Simulation summary

GLLB-SC predicts that NaCO2 in P21/c (+1% uniaxial strain along [010], other dimensions held) has a calculated band gap of 5.72 eV. DFT-r2SCAN predicts that Mg2CdSn5Se8 in #6 ((001)-plane biaxial strain: +1.6%) has a calculated min. direct gap of 0.988 eV. DFT-PBEsol gives PZO (PbZrO3) in #38 ((001)-plane biaxial strain: +0.8%) a me* of 0.34 m₀. DFT-PBEsol predicts that BaSrNb2O6 in #123 has a D(E) averaged from about 0.2 eV below to about 0.2 eV above EF of 0.249 states/eV per atom. DFT-PBEsol predicts that Pd4Bi3Sb in #187 has a D(E) averaged from about 0.2 eV below to about 0.2 eV above EF of 0.497 states/eV per atom. PBE+D3(BJ) gives GeSSe in #156 a C44 of 10.92 GPa and a VRH Poisson's ratio of 0.268. WC gives MnFe5Ni6 in #123 (cell parameters taken from MnPt5Ni6) a net spin moment of 1.80 μ_B/atom. DFT-r2SCAN gives mercurous oxide (Hg2O) in #224 (cell parameters taken from Ag2O) a D(E) averaged from about 0.2 eV below to about 0.2 eV above EF of 0.359 states/eV per atom. DFT-PBEsol gives Hf7NbN8 in #12 a ΔHf of -1.87 eV/atom. PET-OMat-S (machine-learned potential) predicts that HfSnO4 in #65 (uniaxial ε_[001] = +1%, ε⊥ = 0) (remark: without LO-TO splitting) has a maximum zone-center phonon frequency (no LO-TO splitting) of 726 cm^-1. GFN1-xTB (tight binding) predicts that rocksalt beryllium telluride has a Hill-averaged shear modulus GH of 105.1 GPa, a Hill Young's modulus EH of 235.5 GPa and an energy difference ΔE with respect to the wurtzite phase of 713.4 meV per atom. DFT-HSE06 gives Sn4GeS3Te2 in #160 ((0001)-plane biaxial strain: +1%) (remark: doubtful: the step to a band edge, which was taken from another method's bands, may not hold here) a calculated band gap of 0.19 eV. DFT-PBEsol predicts that Nb2Pt3Co3 in P-4m2 (on the lattice of Nb2Ru3Co3) has an average nearest-neighbor distance of 2.608 Å and an avg. NN distance at the Pt site (12 neighbors) of 2.644 Å. PET-OMat-S (machine-learned potential) gives BAlAs2 in P3m1 a volume per atom of 18.7 Å³ per atom. SevenNet-l3i5 (machine-learned potential) predicts that Cd4Hg4Te7Se in #156 ((10-10)-plane biaxial strain: +1.6%) has a strain energy Es of 2.893 meV per atom and a ⟨σ∥⟩ (tension positive) of 0.806 GPa. GLLB-SC gives GaPSe4 in #82 ((001)-plane biaxial strain: -1.2%) a me* of 0.78 m₀. DFT (LDA) gives SnGeSi2O8 in Imm2 (+1% biaxial strain in the (010) plane) a hole eff. mass (directional harmonic avg.) of 1.319 m₀. DFT-PBE gives Al4P3As in #38 a calculated min. direct gap of 1.468 eV. PBE+D4 predicts that gallium(III) phosphide (GaP) in #166 ((11-20)-plane biaxial strain: +0.5%) has a hole eff. mass (directional harmonic avg.) of 0.215 m₀, a strain energy Es of 0.529 meV per atom and a ⟨σ∥⟩ (tension positive) of 0.898 GPa. In experiments on unstrained GaP (F-43m), the hole mass is 0.5 m_e (298 K). Stillinger-Weber (force field) predicts that CdZn5SeTe5 in P3m1 (+0.8% biaxial strain in the (11-20) plane) has a volume per atom of 28.4 Å³ per atom. DFT-PBE predicts that BaCdF4 in R-3m has a calculated band gap of 3.68 eV. DFT-r2SCAN gives BaSnZr2O6 in #63 a volume per atom of 14.8 Å³ per atom. DFT-HSE06 gives In6As5N in #157 ((0001)-plane biaxial strain: +2.4%) a calculated band gap of 0.00 eV. PET-MAD-S 1.6 (machine-learned potential) gives Na2AgBi3S6 in #12 (remark: doubtful: the cell is unstable against strain in DFT) a Hill-averaged shear modulus GH of 17.13 GPa, a Hill Young's modulus EH of 45.96 GPa, a VRH Poisson's ratio of 0.342, a polycrystalline longitudinal sound velocity of 3.518 km/s, an isotropic aggregate VS of 1.725 km/s and a Debye temperature from elastic wave velocities of 201.7 K.